{"compound": "Cd3ZnHgSeTe4", "space_group": "C222", "method": "r²SCAN+D4", "remark": "doubtful: it includes the strain energy of another functional's geometry", "energy of mixing from Cd3Hg2SeTe4 and Cd3Zn2SeTe4 in the I-4m2 structure [meV/atom]": -0.449}
{"compound": "Cd6Zn3HgSe2Te8", "space_group": "C2", "method": "DFT (PBEsol)", "energy of mixing from Cd3Hg2SeTe4 and Cd3Zn2SeTe4 in the I-4m2 structure [meV/atom]": 0.332}